PBEsol+DMFT gives orthorhombic CoScHf (Ima2) a largest lasting moment of a d shell in the paramagnet of 0.090 μB, a largest instantaneous moment of a d shell of 1.422 μB and a mass enhancement of the quasiparticles of 1.059. GAM gives trigonal CdScCsF₆ (P312) (remark: doubtful: it includes the strain energy of another functional's geometry) a formation energy of -3.16 eV per atom. PBEsol gives SrYZn (P4/nmm) a density of 4.329 g/cm³, a mean distance to the nearest neighbour of 3.045 Å, a lattice constant a of 4.908 Å, a lattice constant c of 7.705 Å and a mean distance from the Zn site to its 5 nearest neighbours of 3.010 Å. PBEsol gives monoclinic GaAgSe₂O₈ (C2/m) ((001)-plane biaxial strain: -1%) (remark: doubtful: two programs disagree under PBEsol) a theoretical smallest direct gap of 1.176 eV. WC predicts that triclinic Zn₂AlV₂ (P1) has a density of states within about 0.4 eV of the Fermi level of 0.769 states/eV per atom. r2SCAN predicts that orthorhombic Ga₆Ir₂CeLa (Amm2) ((001)-plane biaxial strain: +2%) has a volume of 19.8 Å³ per atom. MACE-MPA-0 (machine-learned potential) predicts that orthorhombic ordered Hg₀.₂₅Mg₀.₇₅Te₀.₅Se₀.₅ (Cmm2) has a bulk modulus of 37 GPa. HSE06 predicts that triclinic ordered In₀.₅Ga₀.₂₅Al₀.₂₅Sb₀.₇₅As₀.₂₅ (P1) has a volume of 30.1 Å³ per atom. WC gives TaNi2Si2 (I4/mmm) (remark: without LO-TO splitting) a highest zone-center phonon frequency of 570 cm⁻¹. LDA gives NbRh2Al (P4/mmm) a density of states within about 0.2 eV of the Fermi level of 0.552 states/eV per atom and a mean Fermi velocity of 5.644 10⁵ m/s. HSE06 gives orthorhombic ordered Mg₀.₂Cd₀.₄Hg₀.₄Se (Imm2) a theoretical smallest direct gap of 1.001 eV. BEEF-vdW gives hexagonal Cu₂W (P6/mmm) a density of states within about 0.2 eV of the Fermi level of 0.992 states/eV per atom and a mean Fermi velocity of 2.710 10⁵ m/s. HSE06 gives triclinic AgYNa₂I₅Br (P1) a theoretical band gap of 4.14 eV. HSE06 gives orthorhombic GdScO₃ (gadolinium scandium oxide) (Pnma) (ε = +3% along [100], all other strain components zero) a lowest optical phonon at the zone centre (negative if imaginary) of 80.00 cm⁻¹. PBEsol predicts that orthorhombic ZrSc₂Se₄ (Cmmm) has a volume of 21.6 Å³ per atom. WC gives NbRuIrCo (Pmmm) (-1.6% biaxial strain in the (001) plane) a density of states within about 0.2 eV of the Fermi level of 0.867 states/eV per atom and a mean Fermi velocity of 4.001 10⁵ m/s. HSEsol predicts that monoclinic Ga₂In₂PNAs₂ (Pm) has a volume of 20.8 Å³ per atom. r2SCAN predicts that Cd5Se3Te2 (C2/m) has a density of states within about 0.2 eV of the Fermi level of 0.161 states/eV per atom. r2SCAN gives orthorhombic BeGePAs (I2₁2₁2₁) a density of 4.188 g/cm³, a mean distance to the nearest neighbour of 2.241 Å, a lattice constant a of 5.283 Å, a lattice constant b of 5.297 Å, a lattice constant c of 10.63 Å and a mean distance from the Ge site to its 4 nearest neighbours of 2.380 Å. PBEsol gives cubic LaAg₂Ca (Fm3̄m) an electron-phonon coupling constant λ of 0.402 and an electrons' mean free path at 300 K of 6.047 nm. HLE17 gives rhombohedral NiSrF₆ (R3̄m) (16 GPa) a theoretical smallest direct gap of 1.794 eV. HSE06 predicts that tetragonal PbSn₃S₈ (P422) (remark: doubtful: it includes the strain energy of another functional's geometry) has an energy of mixing from PbS2 and SnS2 in the I4/mcm structure of 1.030 meV/atom. GW (G₀W₀@r2SCAN) predicts that trigonal HgCd₅S₅Se (P3m1) has a theoretical smallest direct gap of 1.007 eV. TPSSh gives MgCd3Hg2Te6 (P3m1) (+1.2% uniaxial strain along [1-100]) a theoretical smallest direct gap of 0.774 eV. r2SCAN+SOC gives 2H-gold (remark: doubtful: it includes the strain energy of another functional's geometry) an energy relative to the fcc structure of 2.87 meV/atom. PBEsol gives orthorhombic NbW₂ (Cmcm) ((100)-plane biaxial strain: +1.2%) a volume of 16.5 Å³ per atom. r2SCAN predicts that cubic FeV₃ (Pm3̄n) ((001)-plane biaxial strain: -1.5%) has a theoretical band gap of 0.00 eV. WC predicts that Al2O3 (R3m) (+3% biaxial strain in the (0001) plane, other dimensions held) has an energy relative to the unstrained cell of 28.46 meV/atom and a mean in-plane stress, positive in tension of 15.54 GPa. PET-MAD-S 1.6 (machine-learned potential) predicts that monoclinic Au₂Te₂Se (C2/m) (remark: without LO-TO splitting) has a highest zone-center phonon frequency of 126 cm⁻¹. PBEsol gives orthorhombic PbTi₅ (Cmmm) a density of 6.996 g/cm³, a mean distance to the nearest neighbour of 2.830 Å, a lattice constant a of 4.051 Å, a lattice constant b of 13.05 Å, a lattice constant c of 4.009 Å and a mean distance from the Ti site to its first shell of neighbours of 2.979 Å. r2SCAN predicts that trigonal HgMg₅O₆ (P3̄m1) has a volume of 10.1 Å³ per atom. TM predicts that Ta2NbAsSb2 (Amm2) has a volume of 19.4 Å³ per atom.